Computed values

Experimentally, unstrained Mn3Ge (D0_19, P63/mmc) has an ordered moment of 2.4 μB (for Mn, 77 K, composition Mn3.4Ge).
Q: What does DFT-PBEsol give for Mn3Ge in P63/mmc (+2.4% uniaxial strain along [1-100], other dimensions held)?
A: The density of states within about 0.2 eV of the Fermi level is 1.230 states/eV per atom, the spin polarisation near the Fermi level is 42.51 %, the largest spin moment on one atom is 1.501 μB, the energy relative to the unstrained cell is 6.149 meV/atom and the uniaxial stress, positive in tension is 7.397 GPa.

Q: What does hybrid DFT (HSE06) give for Rb₂MgIBr₃ in Immm, orthorhombic (P = 4.5 GPa)?
A: The longest distance from I to its first shell of neighbours is 2.699 Å and the change in volume is -16.48 %.

Q: What does DFT (r2SCAN) give for PdSi in C2/m, monoclinic (in the NiSi lattice)?
A: The bulk modulus is 455 GPa.

Task: estimate the PET-OMat-S (machine-learned potential) result for AlMo₅ in Cmmm, orthorhombic (biaxial ε_∥ = -1.5%, (010) plane).
Answer: energy relative to the unstrained cell 7.147 meV/atom and mean in-plane stress, positive in tension -4.884 GPa

Task: estimate the DFT-PBEsol result for RuCo₂Ni in Cm, monoclinic (+2.25% shear deformation between [100] and [010]).
Answer: density of states within about 0.2 eV of the Fermi level 1.467 states/eV per atom, mean Fermi velocity 2.409 10⁵ m/s, spin polarisation near the Fermi level -7.48 %, largest spin moment on one atom 1.278 μB, energy relative to the unstrained cell 1.831 meV/atom and shear stress 2.361 GPa

Q: What does MACE-MPA-0 (machine-learned potential) give for Ti₂V₂C₃ in R3m, rhombohedral (remark: without LO-TO splitting)?
A: The top optical phonon is 650 cm⁻¹.

Q: What does DFT-PBEsol give for Li₂Ba₂AsBi in Ama2, orthorhombic?
A: The mean electron mass is 0.33 electron masses.

Task: estimate the DFT (LDA) result for Mg2CoCu3O6 in Pm (spins up-up-down).
Answer: density of states within about 0.4 eV of the Fermi level 0.505 states/eV per atom, spin polarisation near the Fermi level -1.38 % and largest spin moment on one atom 0.173 μB